Relaxed structures from a DFT study of the aqueous cleavage of the Si-H bond of Si-H at a corner of a ten-atom cage cut from silicon and capped with H, as on a (111) face (a cluster model of silicon) by HF2⁻ with NH4⁺; 3 further explicit waters, its parts already together

They can include metastable forms and fragments. Learned potentials proposed many of the starting structures.

The reactants' complex (2 F, 27 H, 1 N, 3 O and 10 Si atoms, singlet), relaxed in B3LYP-D4 in a continuum of water:
43
pbc="F F F"
Si 3.243 2.038 2.575
Si 3.706 -0.216 2.111
Si 3.807 -0.533 -0.214
Si 1.761 0.066 -1.2
Si 1.354 2.33 -0.732
Si 1.202 2.65 1.589
Si -0.514 1.306 2.459
Si -0.058 -0.955 2.022
H -1.151 -1.799 2.588
Si 1.989 -1.543 3.007
Si 0.063 -1.278 -0.298
F -3.685 -2.871 -0.633
F -2.602 -3.377 -2.577
N -3.949 -0.373 0.351
O -1.487 0.891 -3.486
O -2.778 1.635 -1.198
O -0.894 -1.755 -3.814
H 3.175 2.244 4.049
H 4.336 2.9 2.044
H 5.01 -0.597 2.727
H 4.113 -1.961 -0.51
H 4.906 0.295 -0.784
H 1.844 -0.134 -2.676
H 0.092 2.775 -1.385
H 2.465 3.159 -1.278
H 0.915 4.085 1.879
H -0.627 1.528 3.928
H -1.815 1.687 1.841
H 1.92 -1.347 4.482
H 2.275 -2.983 2.751
H 0.355 -2.708 -0.59
H -1.245 -0.937 -0.909
H -3.13 -3.12 -1.615
H -4.951 -0.165 0.421
H -3.483 0.351 -0.252
H -3.819 -1.334 -0.053
H -3.542 -0.341 1.291
H -1.264 -0.069 -3.591
H -0.64 1.357 -3.566
H -2.128 2.106 -0.655
H -2.277 1.345 -2.003
H -1.532 -2.35 -3.349
H -0.958 -2 -4.749

The products' complex (2 F, 27 H, 1 N, 3 O and 10 Si atoms, singlet), relaxed in B3LYP-D4 in a continuum of water:
43
pbc="F F F"
Si 4.113 -0.535 0.508
Si 3.363 -0.803 2.716
Si 2.643 1.265 3.563
Si 0.9 2.106 2.235
Si 1.665 2.379 0.033
Si 2.379 0.315 -0.826
Si 0.561 -1.171 -0.811
Si -0.147 -1.456 1.409
H -1.775 3.19 -1.181
Si 1.575 -2.328 2.746
Si -0.898 0.592 2.279
F -1.414 -2.536 1.41
F -2.405 0.047 -3.738
N -3.367 0.439 -1.339
O -0.318 1.625 -3.707
O -3.413 -2.336 -0.705
O -2.263 -2.492 -3.201
H 5.267 0.406 0.486
H 4.572 -1.845 -0.03
H 4.466 -1.341 3.565
H 3.781 2.226 3.56
H 2.177 1.102 4.968
H 0.437 3.416 2.778
H 2.793 3.351 0.02
H 0.573 2.922 -0.821
H 2.854 0.487 -2.228
H 0.951 -2.488 -1.385
H -0.559 -0.613 -1.606
H 2.008 -3.647 2.209
H 1.079 -2.523 4.136
H -1.382 0.406 3.674
H -2.026 1.104 1.452
H -2.461 3.492 -1.314
H -2.994 0.356 -2.336
H -4.287 0.889 -1.335
H -2.723 0.998 -0.77
H -3.439 -0.525 -0.945
H -0.345 2.055 -2.84
H -1.107 1.018 -3.713
H -2.968 -2.505 -1.573
H -2.753 -2.551 -0.025
H -2.807 -2.963 -3.849
H -2.306 -1.529 -3.468

An intermediate (2 F, 27 H, 1 N, 3 O and 10 Si atoms, singlet), relaxed in B3LYP-D4 in a continuum of water:
43
pbc="F F F"
Si -3.46 0.781 -1.42
Si -3.311 1.557 0.787
Si -2.855 3.85 0.617
Si -0.704 4.101 -0.286
Si -0.636 3.173 -2.439
Si -1.324 0.932 -2.377
Si 0.167 -0.36 -1.096
Si 0.817 0.697 0.897
H 1.268 -0.141 2.048
Si -1.48 0.525 1.848
Si 0.86 3.032 1.108
F 2.63 0.693 0.321
F 2.946 -2.67 2.484
N 0.333 -3.388 1.864
O 2.98 -3.105 -1.611
O 3.799 -1.616 0.538
O 0.696 -4.42 -0.707
H -4.451 1.566 -2.211
H -3.902 -0.643 -1.454
H -4.628 1.365 1.47
H -3.862 4.55 -0.233
H -2.89 4.498 1.96
H -0.365 5.554 -0.376
H 0.749 3.262 -2.985
H -1.52 3.949 -3.356
H -1.358 0.396 -3.772
H 1.304 -0.738 -1.987
H -0.544 -1.632 -0.771
H -1.534 1.028 3.263
H -1.875 -0.923 1.986
H 2.195 3.645 0.837
H 0.515 3.4 2.514
H 3.329 -2.19 1.608
H 1.274 -3.071 2.177
H -0.324 -2.599 1.881
H 0.411 -3.767 0.886
H -0.011 -4.12 2.494
H 3.66 -3.683 -1.993
H 2.733 -2.498 -2.329
H 3.53 -2.145 -0.255
H 3.37 -0.72 0.434
H -0.027 -4.155 -1.296
H 1.494 -3.97 -1.07
